DFT results

[ωB97M-V/SMD//B3LYP-D4] aqueous cleavage of the Si-O bond of SiF-O at a bridgehead of the cage Si(OSiH2O)3SiH (a cluster model of SiO2) by HF, with 3 extra explicit water molecules and 1 M etchant, via an associative route (remark: this method missed its lab check): gas-phase electronic part of the Gibbs energy barrier at 25 °C = 33.1 kJ/mol, continuum solvation part of the Gibbs energy barrier at 25 °C = -34.4 kJ/mol, zero-point part of the Gibbs energy barrier at 25 °C = 2.5 kJ/mol, thermal enthalpy part of the Gibbs energy barrier at 25 °C = 0.0 kJ/mol, entropic (-TΔS) part of the Gibbs energy barrier at 25 °C = 54.5 kJ/mol
[B2GP-PLYP-D3(BJ)//ωB97X-D3(BJ)] the gas-phase dissociative ionization e⁻ + SeCl(OtBu) → SeCl⁺ + OtBu + 2 e⁻ (remark: not checked against measurements): thermochemical threshold energy at 0 K = 11.72 eV